DFT results

When B on Al's site next to Ga on Al's site in wurtzite AlN in P63mc (charge +1, C1 symmetry) is calculated with RPBE at r²SCAN's lattice, the mean distance from B to 3 N neighbours (for the defect's B) is 1.528 Å.
We ran optB86b-vdW on r²SCAN geometries on vacancy-mediated tantalum diffusion in Nb1 Si2 in No. 180 (Nb-site species + V_Nb pair, chemical-potential range cut off by elemental precipitation or spontaneous vacancies, stability against other compounds not imposed) (remark: the same calculation in r2SCAN missed its lab check; an upper bound; diffusion in real samples may be far faster) and found that its activation energy of diffusion with equilibrium vacancies (Nb-rich) is 8.49 eV and its activation energy of diffusion with equilibrium vacancies (Si-rich) is 6.89 eV.
When C on O's site next to interstitial Cu in alpha-quartz SiO2 in P3221 (charge +2, spin 1/2, about C1 symmetry, nucleus: O with 2 Si at 1.68 to 1.69 Å and 1 Cu at 1.86 Å, 2.54 Å from the atom with the most spin) is calculated with HSE06 (remark: may be spin-contaminated), the net p spin on the atom (in its PAW sphere) is -0.020 electrons.
We ran ωB97M-V/SMD//B3LYP-D4 with 12 explicit outer waters on the one-electron reduction of aqueous [WOF<sub>3</sub>(OH)(H<sub>2</sub>O)] to [WOF<sub>3</sub>(OH)(H<sub>2</sub>O)]⁻ (remark: the method's mean absolute error on like measurements is 0.19 V) and found that its standard reduction potential vs SHE is -0.28 V.
We ran r²SCAN+rVV10 on the antipolar Pbca phase of ZrO<sub>2</sub> with Ga substituted on 6.25% of the cation sites and 1.56% of the O sites vacant for charge compensation (in-plane lattice fixed to the polar phase's (001) plane at -2% biaxial strain, most stable orientation of this phase, one Zr<sub>30</sub>Ga<sub>2</sub>O<sub>63</sub> special quasirandom structure) (remark: not checked against measurements) and found that its shortest edge of the pseudocubic cell is 4.950 Å, its middle edge of the pseudocubic cell is 5.156 Å and its longest edge of the pseudocubic cell is 5.247 Å.
We ran ωB97M-V//ωB97X-D3(BJ) on gaseous NbCl4(SMe2) (name: tetrachloro(dimethyl sulfide)niobium) (remark: not checked against measurements) and found that its adiabatic electron affinity is 2.49 eV.
When the reaction CHCHCHCHCH* + O* → CHCHCCHCH* + OH* on Rh(100) is calculated with harmonic transition-state theory on r²SCAN+rVV10//rev-vdW-DF2 (remark: the same calculation in rev-vdW-DF2 missed its lab check on barriers), the log10 of the forward rate constant in s⁻¹ (200 °C, per site at unit coverages) is -0.2, the log10 of the forward rate constant in s⁻¹ (300 °C, per site at unit coverages) is 2.2, the log10 of the forward rate constant in s⁻¹ (400 °C, per site at unit coverages) is 3.9 and the log10 of the backward rate constant in s⁻¹ (300 °C, per site at unit coverages) is -1.3.
We ran HISS on the Si_C defect near the SiO<sub>2</sub>/4H-SiC(11-20) interface after nitridation of the SiO<sub>2</sub> (in 4H-SiC, 2.1 Å from interface 2, site coordinated by 4 Si) (remark: one site in one model; the same calculation in HSE06 missed its lab check) and found that its transition level above valence band of 4H-SiC (+2/+1) is 0.25 eV and its transition level above valence band of 4H-SiC (+1/0) is 0.49 eV.